First-principles data

At the the removal of an element (r²SCAN+U, with a rival that only a learned potential relaxed), in part estimated by learned potentials level, Li2Mn2(SO4)3 (#8) (element: Li) shows an energy above competing phases after complete Li removal of 54 meV atom⁻¹ and an energy above hull (E_hull) of the Li-free host framework of 54 meV atom⁻¹. At the the removal of an element (r²SCAN+U, with a rival that only a learned potential relaxed), in part estimated by learned potentials level, Li2Fe2(PO4)(P2O7) (#8) (element: Li) shows an energy above competing phases after complete Li removal of 65 meV atom⁻¹ and an energy above hull (E_hull) of the Li-free host framework of 65 meV atom⁻¹. At the the removal of an element (r²SCAN+U, with a rival that only a learned potential relaxed), in part estimated by learned potentials level, LiNiVO4 (#63) (element: Li) shows an energy above competing phases after complete Li removal of 118 meV atom⁻¹ and an energy above hull (E_hull) of the Li-free host framework of 118 meV atom⁻¹.